Simulation summary

formula & system & theory & remark & result \\
\hline
Ge(100)-(2×1):H with one H bonded to each Ge of every dimer & band of the N-C stretch of CH2 bonded to C and N (mixed with the C-C stretch of CH3 bonded to C; the lower in wavenumber of 2 such; one mode per cell) at the reacting site after the step Ge-H* + Hf(NEtMe)4 → Ge-NEtMe* + HfH(NEtMe)3, lateral cell size 1.3 nm² & rev-vdW-DF2 & the product may have lower forms & bond length averaged over the stretching bonds 1.464 angstrom \\
gaseous GeF2Cl & name: chlorodifluorogermyl radical & G0W0@ωB97X-D3(BJ)//ωB97X-D3(BJ) & not checked against measurements & binding energy of occupied level 13 counted down from the HOMO, degenerate levels counted once 19.2 eV; binding energy of occupied level 14 counted down from the HOMO, degenerate levels counted once 19.7 eV; binding energy of occupied level 15 counted down from the HOMO, degenerate levels counted once 26.1 eV; binding energy of occupied level 16 counted down from the HOMO, degenerate levels counted once 36.6 eV; binding energy of occupied level 17 counted down from the HOMO, degenerate levels counted once 37.2 eV \\
gas-phase ligand exchange Mo(CH2CHCH2)Cp(CO)2 + SiH3N(CH3)2 → Mo(N(CH3)2)Cp(CO)2 + SiH3CH2CHCH2 & - & PW6B95-D3(BJ)//ωB97X-D3(BJ) & not checked against measurements & ΔH$_r$(T = 298 K) 93.1 kJ/mol \\
corundum (aluminium oxide) & chlorine atom occupying an oxygen lattice site complexed with a carbon atom occupying an aluminum lattice site, charge +1, spin 1/2, about C1 symmetry, nucleus: Al with 6 O at 1.83 to 1.97 Å, 2.71 Å from the atom with the most spin & PBEsol on HSE06 geometries & the isotropic part lacks core polarization & isotropic ²⁷Al HFCC 45.3 MHz; b(²⁷Al) = (A$_∥$ − A$_{iso}$)/2 2.57 MHz \\
the reaction AlH(CH3)2* → AlH(CH3)* + CH3* on Al/Ni-terminated NiAl(110) precovered with 2.4 dmap per nm² & 1.64 nm² cell, dmap: 1-dimethylamino-2-propoxide & harmonic transition-state theory on RPBE//rev-vdW-DF2 & the layer rearranges into a lower form than its reference; the layer has a lower arrangement that the search missed & log10 of the reverse rate constant in s⁻¹ at 300 °C, per site at unit coverages 8.4 \\
the aqueous cleavage of the Si-N bond of Si(NH2)2(OH)-NHSiH3 (a cluster model of silicon nitride) by OH⁻ & 4 further explicit waters, etchant at 1 mol/L, associative path & ωB97M-V/SMD//B3LYP-D4 & this method missed its lab check; the change with temperature is unreliable; ωB97M-V's Si-N barriers are far below those from measured etch rates & ΔG‡ at 80 °C (maximum rise in G from the reactants or any prior minimum) 61.7 kJ/mol; common logarithm of the transition-state theory (TST) rate per bond per second in 1 molar etchant at 80 °C 3.7 \\
aqueous [TiO(C2H6O2)(H2O)3]²⁺ & octahedral, singlet, ligand bound by 2 alcohol OH, protonated at coordinated alcohol O ×2; ligand, in any protonation state: ethylene glycol & ωB97M-V/SMD//B3LYP-D4 with 12 explicit outer waters & - & sum of IAO charges on the outer-shell water molecules 0.73 e \\
amorphous In-Ga-Zn oxide (In:Ga:Zn = 3:1:1) & In atom (bonded to 5 O and 1 H; to 5 O without the defect; 2.22 Å from the defect) at an O vacancy with one H 2.9 Å away (charge -1; as H on metal; the missing O was bonded to 2 In, 1 Ga and 1 Zn; the metals nearest to the vacant site are Ga at 1.4 Å, In at 2.0 Å, In at 2.2 Å, Zn at 2.4 Å and Ga at 3.2 Å) & LAK on r2SCAN geometries & such values missed their lab check, which had only other elements; a learned potential made the glass; the structure isn't a minimum in HSE06; it may ionize in a larger cell; metals trap two of the electrons, and in HSE06 such forms are almost never as stable as charge +1 & ¹¹⁵In quadrupole coupling C_Q (eQV_zz/h) 237 MHz \\